Computed values

1. UHfC$_2$(10-14) surface [R-3m]: r2SCAN meta-GGA specific surface energy 1.55 J m⁻²
2. Rb3LaIrO6 [P63/mmc]: r2SCAN meta-GGA elongation of the equilibrium crystal shape 2.71, degree of flatness of the equilibrium particle shape 1, Wulff area ratio A$_{hkl}$/A$_{total}$ for the dominant form 75 %, area-weighted mean surface energy from the Wulff construction 0.37 J m⁻², formation energy ΔE$_f$ for a 5 nm crystallite -1.749 eV/atom, ECS sphericity 0.82